Computed values

Calculations on the FeB-type ZrSi (010) surface (7.5-Å-thick slab) with GGA-PBEsol yield an E_surf of 2.0 J/m2.
Calculations on the Hf2 K1 La1 O6 (100) surface in Imm2, orthorhombic (5.9-Å-thick slab) with GGA-PBEsol (remark: doubtful: it includes the strain energy of another functional's geometry) yield an E_surf of 1.1 J/m2.
Calculations on the Ge2 Si2 Ta1 W1 (010) surface in Amm2, orthorhombic (9.3-Å-thick slab) with DFT-LDA (remark: doubtful: it includes the strain energy of another functional's geometry) yield an E_surf of 2.3 J/m2.
With MACE-MPA-0 (machine-learned potential), we obtain for the NiAs-type PtSn (11-20) surface in P63/mmc, hexagonal (8.2-Å-thick slab) an E_surf of 0.9 J/m2.
With r²SCAN+D3(BJ)-ATM, we obtain for the O4 Si1 Th1 (110) surface in I41/amd, tetragonal (7.6-Å-thick slab) an E_surf of 1.4 J/m2.
Calculations on the (010) surface of HfTiS4 in Cmmm (16.8 Å film) with r²SCAN yield an E_surf of 0.3 J/m2.
With MACE-MPA-0 (machine-learned potential), we obtain for the Ni1 Ru1 Si4 (101) surface in P4/mmm, tetragonal (6.3-Å-thick slab) an E_surf of 1.1 J/m2.
With r²SCAN, we obtain for the Au2 O3 (010) surface in Fdd2, orthorhombic (12.8-Å-thick slab) an E_surf of 1.4 J/m2.